Computed values

With PET-MAD (a learned potential), we obtain for an atom of phosphorus moving along Si(III)–O–Sn, with tin in place of Si(III), at the interface between (001)-oriented silicon and SiO2 (model B, over bridge no. 6, 137° Si–O–Si angle) an energy difference for the hop (final minus initial) of -0.429 eV and a migration energy of 0.486 eV.
Calculations on N hopping along Ge(for Si⁰)-Si³⁺-CH2(for O) at a Si(110)/SiO2 interface, model A (entry 19: Si-Si 2.37 Å, Si-O-Si 139°) with PET-MAD (a learned potential) yield an energy difference for the hop (final minus initial) of -0.349 eV and a migration energy of 3.84 eV.
With PET-MAD (a learned potential), we obtain for the elementary diffusion step of carbon along O–Si(IV)–O at the SiO2/Si(110) interface with +6.0% applied strain (model A, around site 8, Si–O–Si bridge angles 129° and 153°) an energy difference for the hop (final minus initial) of -0.821 eV and a migration energy of 1.57 eV.
With PET-MAD (a learned potential), we obtain for the O→O hop of N across Si⁴⁺ at the (111) Si/SiO2 interface (model A, site 10, θ(Si–O–Si) = 133°, 122°) an energy difference for the hop (final minus initial) of 0.492 eV and a migration energy of 2.64 eV.
With PET-MAD (a learned potential), we obtain for Si migration along O-Si⁴⁺-O at the Si(001)/SiO2 interface (model A, around site 28, Si-O-Si angles 148° and 148°) an energy difference for the hop (final minus initial) of -0.436 eV and a migration energy of 0.796 eV.
Calculations on Ga migration along Ge–O–Si⁴⁺ (Ge replacing Si³⁺) at the Si(110)/SiO2 interface under -1.2% strain (model A, across bridge 1, Si–O–Si angle 125°) with r2SCAN (VASP, relaxed, spin orbit: False) yield an energy difference for the hop (final minus initial) of 1.27 eV and a migration energy of 1.48 eV.
Calculations on sulfur diffusion via Si⁰–Si²⁺–O in Si(001)/SiO2 interface model A (entry 15, d(Si–Si) = 2.34 Å, ∠Si–O–Si = 138°) with charge q = +1 with PET-MAD (a learned potential) yield an energy difference for the hop (final minus initial) of 2.40 eV and a migration energy of 3.09 eV.
With r2SCAN (CP2K, on a learned potential's structure, spin orbit: False), we obtain for Sb hopping along Si⁰-Si¹⁺-O at a Si(111)/SiO2 interface, model A (entry 40: Si-Si 2.33 Å, Si-O-Si 140°) at +6.0% strain an energy difference for the hop (final minus initial) of 1.22 eV and a migration energy of 1.50 eV.
Calculations on O migration along the Si⁰–Si²⁺–O path at the Si(001)/SiO2 interface under +2.0% strain (model B, entry 35, Si–Si bond length 2.42 Å, Si–O–Si bond angle 145°) with PET-MAD (a learned potential) yield an energy difference for the hop (final minus initial) of 5.87 eV and a migration energy of 6.24 eV.
Calculations on S hopping along O-Si⁴⁺-CH2(for O) in amorphous SiO2 with an oxygen vacancy (around 128: Si-O-Si 166° and 131°) with HSE06 yield an energy difference for the hop (final minus initial) of -1.97 eV and a migration energy of 1.96 eV.
With PET-MAD (a learned potential), we obtain for C hopping along NH(for O)-Si⁴⁺-O in amorphous SiO2 with an oxygen vacancy (around 63: Si-O-Si 127° and 147°) an energy difference for the hop (final minus initial) of 0.327 eV and a migration energy of 1.44 eV.
With PET-MAD (a learned potential), we obtain for O diffusion via Pb (replacing Si⁰) → Si²⁺ → CH2 (replacing O) in Si(111)/SiO2 interface model C (entry 44, d(Si–Si) = 2.29 Å, ∠Si–O–Si = 139°) an energy difference for the hop (final minus initial) of -0.216 eV and a migration energy of 1.99 eV.
With PET-MAD (a learned potential), we obtain for the O→O hop of B across Si⁴⁺ at the (001) Si/SiO2 interface (model A, site 21, θ(Si–O–Si) = 144°, 139°) an energy difference for the hop (final minus initial) of 0.608 eV and a migration energy of 1.48 eV.
With PET-MAD (a learned potential), we obtain for a single Ge hop across site 29 of non-crystalline SiO2 model G (Si⁴⁺-O-Si⁴⁺ pathway, Si-O-Si = 133°) an energy difference for the hop (final minus initial) of 0.00806 eV and a migration energy of 0.922 eV.
Calculations on an amorphous SiO2 network strained by -1.0%, with one oxygen atom missing and germanium diffusing along Si³⁺-C-O (substitutional C at the second Si³⁺ site, entry #6, Si-Si = 2.32 Å, Si-O-Si = 155°) with PET-MAD (a learned potential) yield an energy difference for the hop (final minus initial) of -2.80 eV and a migration energy of 0 eV.
With PET-MAD (a learned potential), we obtain for the elementary diffusion step of phosphorus along O–Si(IV)–O at the SiO2/Si(110) interface with +4.4% applied strain (model A, around site 19, Si–O–Si bridge angles 139° and 147°) an energy difference for the hop (final minus initial) of -1.16 eV and a migration energy of 0.497 eV.